Computed values

When the (11-20) face of Ni2CoFe (P-3m1, #164) (slab thickness = 3.7 Å) is calculated with optB88-vdW, the vacuum work function is 4.27 eV.